Simulation summary

amorphous SiO2 with 4.1 OH per nm², reaction phenol → OPh* + H* (by O-H scission, opening one of the surface's Si-O bonds), 1.45 nm² cell, gas at 10 Pa / transition-state theory on optB88-vdW//r2SCAN+rVV10 (remark: r2SCAN+rVV10 missed its lab check on sticking probabilities; a lower path may exist; one patch of a glass that a learned potential made; the adsorbed and transition states count from slightly different forms of the surface; the slab has a lower form; with estimated vibrations) / decadic logarithm of the rate coefficient in s⁻¹ for reaction out of the adsorbed state at 250 °C: -2.2